HSE06 predicts that nitrogen on the oxygen site with added hydrogen near the interface of a-HfO2 on a-In3GaZn2O8 (2.6 Å into the amorphous In3GaZn2O8 from interface 1) (remark: one site in one model; one charge is only metastable; the glass itself may hold the carrier; the passivant doesn't stay bonded at the defect; includes a wider rearrangement of the stack; this method missed its lab check) has a Fermi level above the amorphous In3GaZn2O8 VBM at which charge states +2 and +1 have equal formation energy of 2.42 eV.